Simulation summary

YScTa$_{2}$O$_{8}$ (space group P2) | PBE (remark: doubtful: it includes the strain energy of another functional's geometry) | energy of mixing from YTaO4 and ScTaO4 in the P2/c structure 22.36 meV/atom